Computed values

Within r2SCAN+D3(BJ), InGaAl₂Sb₄ (P1, no. 1) (P1 order with 54% unlike pairs) (remark: doubtful: it includes the strain energy of another functional's geometry) is found to have an energy per atom referenced to the Cm-ordered phase with 46% unlike pairs of 5.418 meV/atom.
Within PBEsol, In₂GaAlP₄ (P1, no. 1) (Cm order with 54% unlike pairs) is found to have an energy per atom referenced to the Cm-ordered phase with 46% unlike pairs of -11.01 meV/atom.